First-principles data

LC-ωPBE-D3(BJ)/SMD//B3LYP-D4 predicts that Ga–N bond scission in Ga(OH)₂(H₂O)-NH₂, a molecular model of GaN, via acidic hydrolysis with H₃O⁺ in water (3 extra explicit H2O, [etchant] = 1 M, hydrolysis pathway) (remark: this method missed its lab check; the metal has fewer neighbors than in many solids, so may react far more easily than its film; the metal may hold too few waters; ωB97M-V's barriers on metals are below measured ones) has a ΔG‡(25 °C, largest rise from reactants or any earlier minimum) of 48.1 kJ/mol and a lg(k/s⁻¹) per bond from Eyring theory at 25 °C and c(etchant) = 1 mol/L of 4.4.

DD-RSH-CAM predicts that Ru on Ta's site in ferroelectric LiTaO3 (R3c) (remark: less sure for a partly filled d or f shell) has a (3-/2-) CTL above the VBM of 4.98 eV and a (3-/2-) CTL below the CBM of 1.64 eV.